DFT results

According to r2SCAN, Co₃V₃O₈ in Imm2 has a formation energy of -2.0 eV per atom.
At the HSEsol level, Rb₂GeSe₃ in C2/m shows a magnetic moment of 0.0 μB per atom.